Calculated properties

Q: What does r²SCAN+rVV10 with HSE06 band edges give for an In_Cd center in GaCdSbSe [R3m, no. 160] (in the growth that favours it most)?
A: The formation energy with the Fermi level at midgap is 0.23 eV.